Computed values

Calculations on an isolated GaN(0001) slab of 6 cation planes built from the P6_3mc wurtzite phase (2 by 2 cell, the positive face taking up 2 Cl⁻ and the negative face the same number of H⁺ for every 35 Å²) with r2SCAN+rVV10 (remark: not checked against measurements; unsure, as the film's gap is nearly or fully closed in r2SCAN+rVV10; rough) yield an E(triplet) − E(singlet) of 2.1 eV.